Calculated properties

hexagonal Zr (10$\bar{1}$0) deposited on tetragonal Ba$_{2}$OTe (001) by r2SCAN+rVV10 with HSE06 band edges (remark: this method failed a lab check: a barrier's change between two metals on one substrate) -> electron barrier 0.0969 eV, hole barrier 2.32 eV
Bi$_{0.5}$Y$_{0.5}$ScO$_{3}$–PbSnO$_{3}$ heterointerface on PbSnO$_{3}$(001) by a dielectric-dependent hybrid+SOC (remark: this method failed a lab check: barrier for electrons) -> electron barrier from the first layer into the second -1.17 eV
LaVGe$_{3}$ (space group P6$_{3}$/mmc, no. 194) by r²SCAN -> net magnetic moment 0.00 μB per atom
β-Ba$_{2}$TiO$_{4}$ (10$\bar{1}$)/antifluorite Na$_{2}$O (110) by r2SCAN+rVV10 -> work of separation 0.908 J/m², shortest distance across 2.22 Å, interface dipole 0.638 eV
GaAs–Ga$_{0.25}$Al$_{0.75}$As heterointerface on GaAs(110) by HSE06+SOC -> electron barrier from the first layer into the second 0.219 eV, hole barrier from the first layer into the second 0.431 eV, computed first layer's gap 1.30 eV, computed second layer's gap 1.95 eV
Pnma Sb2S3(100) on P4/nmm LaCuOS(102) by r2SCAN+rVV10 with HSE06 band edges -> valence offset (film less substrate) -1.07 eV, conduction offset (film less substrate) -2.14 eV
R32 Ni3Se2(10-11) on P63/mmc BaAgSb(10-10) by r2SCAN+rVV10 with HSE06 band edges (remark: this method failed a lab check: a barrier's change between two metals on one substrate) -> electron barrier 0.675 eV, hole barrier -0.320 eV
I41/amd ScPO4(110) on C2/c Nb2O5(100), fit 2 by r2SCAN+rVV10 -> work of separation 0.676 J/m², shortest distance across 2.17 Å, interface dipole -0.0389 eV
InW–HfSiO$_{4}$ interface by r²SCAN (remark: a learned potential made the glass) -> work function of the parted electrode 4.23 eV, unrelaxed work of separation 0.316 J/m²
P213 CoSi(110) on P4/nmm BaZrN2(001), fit 2 by r2SCAN+rVV10 -> shortest distance across 1.78 Å, interface dipole 4.08 eV
tetragonal LiOH (001)/orthorhombic SrBi$_{2}$Ta$_{2}$O$_{9}$ (100) by r2SCAN+rVV10 -> shortest distance across 1.65 Å, interface dipole -2.94 eV
Pm$_{2}$YSi$_{2}$(110) surface (space group P4/mbm, no. 127) by r²SCAN -> surface energy 1.29 J/m²
Ta/GaP (001) by r²SCAN -> interface energy -0.668 J/m²
orthorhombic BaZnOS (010)/cubic InP (110), fit 2 by r2SCAN+rVV10 -> work of separation 0.445 J/m², shortest distance across 2.19 Å, interface dipole -0.765 eV
cubic ScSb (100)/tetragonal AgAlSe$_{2}$ (110) by r2SCAN+rVV10 (remark: this method failed a lab check: work of separation) -> work of separation 0.779 J/m²
wurtz-stannite Cu$_{2}$CdSiS$_{4}$ (010)/trigonal HfSe$_{2}$ (0001) heterostructure by r2SCAN+rVV10 with HSE06 band edges -> valence offset (film less substrate) 0.0589 eV, conduction offset (film less substrate) 1.42 eV
orthorhombic PbCl$_{2}$ (100)/tetragonal BaTiO$_{3}$ (100) by r2SCAN+rVV10 -> work of separation 0.870 J/m², shortest distance across 2.34 Å, interface dipole 0.846 eV
orthorhombic CuTe (001) deposited on hexagonal BN (0001) by r2SCAN+rVV10 with HSE06 band edges (remark: this method failed a lab check: a barrier's change between two metals on one substrate) -> electron barrier 3.41 eV, hole barrier 2.10 eV
ZnO–Zn$_{0.6875}$Mg$_{0.3125}$O heterointerface on ZnO(0001) by HSE06+SOC -> electron barrier from the first layer into the second 0.395 eV, computed first layer's gap 2.47 eV, computed second layer's gap 3.15 eV
Ti$_{3}$SnO$_{8}$ (space group Cmmm, no. 65) by r²SCAN -> shear modulus 112 GPa, Young's modulus 290 GPa
orthorhombic Si$_{2}$N$_{2}$O (110)/rhombohedral AlF$_{3}$ (01$\bar{1}$2) heterostructure by r2SCAN+rVV10 with HSE06 band edges -> valence offset (film less substrate) 7.98 eV, conduction offset (film less substrate) 3.88 eV
Fm-3m HoN(100) on P63/mmc MoSe2(0001) by r2SCAN+rVV10 -> work of separation 0.594 J/m², shortest distance across 3.15 Å, interface dipole -0.873 eV
AlRh–SiO$_{2}$ interface by r²SCAN (remark: a learned potential made the glass) -> effective work function 4.19 eV, work function of the parted electrode 4.39 eV, unrelaxed work of separation 0.656 J/m²
Fd-3m LiGa(111) on Fm-3m Pt(111) by r2SCAN+rVV10 -> work of separation 3.07 J/m², shortest distance across 2.50 Å, contact potential -2.83 eV
Al0.375Ga0.625Sb/In0.875Al0.125As on AlSb(001) by HSE06+SOC -> electron barrier from the first layer into the second -1.01 eV, hole barrier from the first layer into the second 0.388 eV, computed first layer's gap 0.971 eV, computed second layer's gap 0.349 eV
cubic Fe$_{4}$N (111)/hexagonal Nb$_{5}$N$_{6}$ (0001) by r2SCAN+rVV10 -> work of separation 3.08 J/m², shortest distance across 2.04 Å, contact potential 2.36 eV
orthorhombic Gd$_{3}$NbO$_{7}$ (010)/monoclinic TaON (100) heterostructure by r2SCAN+rVV10 with HSE06 band edges (remark: 4f levels left out) -> valence offset (film less substrate) 0.888 eV, conduction offset (film less substrate) 2.07 eV
Re dissolved in Al at 550 K by r²SCAN -> volume added per dissolved atom -6.20 Å³
cubic Cu$_{3}$TaSe$_{4}$ (110)/cubic Ge (110) by r2SCAN+rVV10 -> work of separation 0.890 J/m², shortest distance across 2.34 Å, interface dipole -0.741 eV
LiCu3 (space group I4/mmm), (213) surface by r²SCAN -> surface energy 1.32 J/m²
In$_{0.875}$Al$_{0.125}$As$_{0.375}$P$_{0.625}$–In$_{0.8125}$Ga$_{0.1875}$As$_{0.5}$P$_{0.5}$ heterointerface on InP(001) by HSE06+SOC -> electron barrier from the first layer into the second -0.167 eV, hole barrier from the first layer into the second -0.116 eV, computed first layer's gap 1.22 eV, computed second layer's gap 0.938 eV
tetragonal CaO$_{2}$ (001)/hexagonal MoSe$_{2}$ (0001) by r2SCAN+rVV10 -> work of separation 0.364 J/m², shortest distance across 2.99 Å, interface dipole -0.0378 eV